r2SCAN meta-GGA gives Ba2Zn2In (Immm) a worst-axis resistivity scaling figure of merit ρ0 × λ of 52.3 ×10⁻¹⁶ Ω m².

r2SCAN+rVV10 predicts that ScAg2Te3 (P21/m) has a worst-axis resistivity scaling figure of merit ρ0 × λ of 104 ×10⁻¹⁶ Ω m².

r2SCAN meta-GGA gives PtPd4Sr2Sb3 (P-4m2) a worst-axis resistivity scaling figure of merit ρ0 × λ of 32.1 ×10⁻¹⁶ Ω m².

r2SCAN meta-GGA predicts that HoRuSi (Pnma) has a worst-axis resistivity scaling figure of merit ρ0 × λ of 29.3 ×10⁻¹⁶ Ω m².

r2SCAN+rVV10 predicts that Bi4Sr10O3 (I4/mmm) has a worst-axis resistivity scaling figure of merit ρ0 × λ of 201 ×10⁻¹⁶ Ω m².

r2SCAN meta-GGA predicts that V4GaSnC2 (P-6m2) has a worst-axis resistivity scaling figure of merit ρ0 × λ of 45.2 ×10⁻¹⁶ Ω m².

r2SCAN meta-GGA gives La3Rh7Zn2 (R-3m) a worst-axis resistivity scaling figure of merit ρ0 × λ of 88.7 ×10⁻¹⁶ Ω m².

r2SCAN meta-GGA predicts that AgMoHf2 (P4/mmm) has a worst-axis resistivity scaling figure of merit ρ0 × λ of 11.3 ×10⁻¹⁶ Ω m².

r2SCAN meta-GGA gives Nb3NiB7 (Cmcm) a worst-axis resistivity scaling figure of merit ρ0 × λ of 15.0 ×10⁻¹⁶ Ω m².

r2SCAN meta-GGA gives In2Ni4ZrHf (P-6m2) a worst-axis resistivity scaling figure of merit ρ0 × λ of 13.9 ×10⁻¹⁶ Ω m².

r2SCAN meta-GGA gives Rh5Fe3 (Cmmm) a worst-axis resistivity scaling figure of merit ρ0 × λ of 12.5 ×10⁻¹⁶ Ω m² and a spin polarisation of the current of 43 %.

r2SCAN meta-GGA gives Zn4Ag3PdSr2 (P-4m2) a worst-axis resistivity scaling figure of merit ρ0 × λ of 24.2 ×10⁻¹⁶ Ω m².